Computed values

formula & symmetry & system & theory & remark & electron effective mass m* [m_0] & experiment \\
\hline
orthorhombic ordered NaCl0.6Br0.4 & Immm & - & DFT (PBE) & - & 0.36 & - \\
triclinic WO3 & P1 & -0.75% (001) biaxial strain & DFT (PBE) & doubtful & 2.24 & unstrained WO3 (P21/c): electron mass = 0.9 m_e (298 K, approximate value) \\
tetragonal BaPbZr2O6 & P4/mmm & -3% uniaxial strain parallel to [110] & DFT (PBEsol) & - & 0.46 & - \\
h-BN & P63/mmc & +1% (0001) biaxial strain & GFN1-xTB (tight binding) & - & 0.72 & - \\
tetragonal HfWO5 & I4mm & - & r2SCAN+D3(BJ) & - & 0.48 & - \\
monoclinic SnCl4 & P2/c & - & PBE+D3(BJ) & - & 0.74 & - \\
monoclinic ordered W0.5Mo0.5O3 & P21 & uniaxial ε_[010] = -2.25%, ε_⊥ = 0 & DFT (PBEsol) & - & 0.61 & - \\
monoclinic ordered Si0.5Ge0.5 & Cm & -1.2% uniaxial strain parallel to [010] & DFT (PBEsol) & doubtful: the gap is so narrow that the bands may be inverted & 0.25 & - \\
SnBiSbTe4 & - & atomically thin sheet, in-plane strain: -3%, biaxial & GLLB-SC & doubtful & 0.13 & - \\
monoclinic YLuSi2O7 & C2 & +0.8% (001) biaxial strain & vdW-DF2 & - & 0.52 & - \\
Pb2SnTiO6 & P4mm & - & DFT-LDA & - & 0.49 & - \\
rhombohedral LiPO3 & R3m & - & r2SCAN+D3(BJ) & - & 0.68 & - \\